TiIrAl2 intermetallic (#119), (100)-oriented surface, t_film = 11.7 Å | HSE06 hybrid DFT | calculated bandgap 0.00 eV
CsLi3Ta3NbS12 (R-3) | PBEsol+DMFT | calculated bandgap 0.33 eV
InGa3Al4N6P2 (#8) | evGW@r²SCAN | calculated bandgap 0.95 eV
cadmium mercury sulfide CdHgS2 (#43) | HSE06 hybrid DFT | calculated bandgap 1.25 eV
potassium rubidium bromide KRb5Br6 (#8) | DFT-LDA | calculated bandgap 4.11 eV
Tl2Cu2SnSe4 (Fmm2), (110) surface, 12.0 Å film | HISS | calculated bandgap 1.57 eV
PtCu3Zn intermetallic (#12), (001)-oriented surface, t_film = 16.5 Å | HSE06 hybrid DFT | calculated bandgap 0.00 eV
Ca2YO3 (C2/m) | HISS | calculated bandgap 0.00 eV
cadmium tin arsenide CdSnAs2 (#115) | rev-vdW-DF2 | calculated bandgap 0.00 eV; vs measured: CdSnAs2 (chalcopyrite, I-42d): band gap 0.26 eV (0 K)
calcium nickel carbide Ca2NiC2 (#164), (010)-oriented surface, t_film = 8.9 Å | MVS | calculated bandgap 0.00 eV
Y2VAsO8 (#119) | mBEEF | calculated bandgap 3.82 eV
Sc3Cu intermetallic (#62), (001)-oriented surface, t_film = 9.0 Å | HSE06 hybrid DFT | calculated bandgap 0.00 eV
Hg2NCl (#194) | DD-RSH-CAM | calculated bandgap 3.43 eV
Cu2CdSiS2Se2 (#42), (110)-oriented surface, t_film = 5.5 Å | BEEF-vdW | calculated bandgap 1.19 eV
CsYbI3 (Pnma), (100) surface, 8.6 Å film | DFT-LDA (remark: 4f levels left out) | calculated bandgap 3.42 eV
In4Se3S (#6) | HSE06+D3 | calculated bandgap 1.36 eV
magnesium lanthanum hafnium oxide MgLa2HfO6 (#148), (11-20)-oriented surface, t_film = 8.6 Å | HSE06 hybrid DFT | calculated bandgap 5.00 eV
CsNa2H2F (#71) | HISS+SOC | calculated bandgap 4.23 eV
Pb6Te3SeS2 (Pmmm) | HISS | calculated bandgap 0.67 eV
ZnPb3S3Se (Amm2) | HSE06 hybrid DFT | calculated bandgap 0.60 eV
Y3Au5 intermetallic (#189), (10-10)-oriented surface, t_film = 6.3 Å | HSE06 hybrid DFT | calculated bandgap 0.00 eV
AlBN2 (P-4m2) | HSE12s | calculated bandgap 4.01 eV
Au2Bi3 intermetallic (#194), (0001)-oriented surface, t_film = 6.7 Å | HSE06 hybrid DFT | calculated bandgap 0.00 eV
copper chromium sulfide Cu2CrS4 (#111) | vdW-DF-C09 | calculated bandgap 0.25 eV
IrCo4Al5 (P4/mmm), (101) surface, 11.2 Å film | r2SCAN meta-GGA | calculated bandgap 0.00 eV
cesium potassium chloride CsK2Cl3 (#71), (010)-oriented surface, t_film = 9.8 Å | r2SCAN meta-GGA | calculated bandgap 5.50 eV
Y4Cu4O4SeS3 (#107) | DD-RSH-CAM | calculated bandgap 3.23 eV
Ba2Pt intermetallic, (11-20) film, about 9 Å thick, with copper in place of the outermost platinum | HSE06 hybrid DFT | calculated bandgap 0.00 eV
Mg2CdO3 (Cc), (010) surface, 10.1 Å film | HSE06 hybrid DFT | calculated bandgap 3.17 eV
Co2NiAl intermetallic (#160), (11-20)-oriented surface, t_film = 3.8 Å | GGA-PBEsol | calculated bandgap 0.00 eV
TiPdCuIn intermetallic (#216), (110)-oriented surface, t_film = 8.9 Å | GGA-PBEsol | calculated bandgap 0.00 eV
YCuBC (#129), (100)-oriented surface, t_film = 8.9 Å | HISS | calculated bandgap 0.00 eV